Compound, Space group, System, Method, Remark, ⁶⁹Ga principal hyperfine coupling constant (smallest in magnitude) [MHz], ⁶⁹Ga principal hyperfine coupling constant (second largest in magnitude) [MHz], Largest-magnitude principal value of the ⁶⁹Ga hyperfine tensor [MHz]
zinc-blende GaAs, F-43m, "As on Ga's site next to Ga on As's site, charge +1, spin 1/2, about Cs symmetry, nucleus: Ga with 3 Ga at 2.39 to 2.49 Å and 1 As at 2.52 Å, part of the defect and with the most spin", HSE06, probably depends on the cell's size; sensitive to the k-mesh; the isotropic part lacks core polarization, 62.8, -174, -176
GaN, -, "F–B defect pair (F(i)–B(Ga)), charge 0, spin 1/2, about Cs symmetry, nucleus: Ga with 4 N at 1.94 to 1.96 Å, 2.97 Å from the atom with the most spin, mean of 2 alike", HSE06, the isotropic part lacks core polarization, -2.46, -4.07, -4.32